Calculated properties

crystal & system & functional & remark & result \\
\hline
gas-phase oxidative addition Ir(EtCp)(CO) + CH3OH → IrH(CH3O)(EtCp)(CO) & - & transition-state theory with Eckart tunneling on r2SCAN-D4//ωB97X-D3(BJ) & the same calculation in ωB97M-V missed its lab check on rates; needs a change of spin, so may be far slower; overstated, as the saddle lies below the reactants; may be far slower at low pressure; a path in another spin may be far faster; strong spin-orbit coupling is left out & base-10 logarithm of the bimolecular rate constant in cm³ molecule⁻¹ s⁻¹ for the singlet path at 100 °C in the high-pressure limit -9.5; base-10 logarithm of the bimolecular rate constant in cm³ molecule⁻¹ s⁻¹ for the singlet path at 200 °C in the high-pressure limit -10.4; base-10 logarithm of the bimolecular rate constant in cm³ molecule⁻¹ s⁻¹ for the singlet path at 300 °C in the high-pressure limit -11.2; base-10 logarithm of the bimolecular rate constant in cm³ molecule⁻¹ s⁻¹ for the singlet path at 400 °C in the high-pressure limit -11.8 \\
hydroxylated anatase TiO2(001), with 4.7 terminal OH per nm² & O atom (in C2H3O2; bonded to C, and to Ti of the surface) of the adsorbed product of the step OH* + AcOH → OAc* + H2O, coverage 0.78 per nm² & r2SCAN+rVV10 & the real surface's full reconstruction is left out; the product may have lower forms & d(O–C) 1.31 Å; d(O–Ti_surf) 1.86 Å; height above the topmost non-hydrogen atom of the adsorbate-free surface 0.0 Å \\